DFT results

orthorhombic Ga₃Sr₂Si (space group Fmmm, no. 69); DFT (r2SCAN); modulus of rigidity: 46.6 GPa; tensile modulus: 108 GPa; Poisson ratio: 0.16; ρ_calc: 4.61 g/cc; bulk modulus B: 51.6 GPa; universal anisotropy: 0.47
monoclinic Mo₂Nb₃Ta₂ (space group C2/m, no. 12); DFT (r2SCAN); elastic modulus c46: -7.6 GPa